Computed values

crystal  symmetry  system  theory  remark  result
triclinic Mo3VS3Te5  P1  Bi_Mo (site 1 of 3), site fraction 1/6  rVV10  doubtful: it relaxed to a cell whose proportions differ from the given one's by over 8%  ΔE_sub 3.37 eV
Sc5As4Se  I4/m  (110) surface, 12.1 Å film  HSE06  -  work function φ 3.66 eV
monoclinic strontium pyrotantalate  C2/m  (110) surface, 11.2 Å thin film  HSE06  -  E_vac − E_VBM 7.04 eV
cubic Cs2FeNiC6N6  Fm-3m  -  LDA  doubtful  calculated widest band gap in the vicinity of the Fermi level 2.393 eV